* C on Si's site near the interface of nitrided SiO2 on 4H-SiC(11-20), 0.9 Å into the 4H-SiC from interface 2, at a site bonded to 1 C + 2 N + 1 O: HSE06 hybrid DFT (remark: one site in one model; this method missed its lab check) C-13 Fermi-contact coupling constant of the atom with the highest spin density, charge state -1 249.6 MHz